- TaNb3Se8, free-standing 2D crystal: PBEsol (remark: doubtful: the cell and its end members may not have kept one structure) alloy formation energy referenced to the corresponding TaSe2 and NbSe2 sheets -1.441 meV atom⁻¹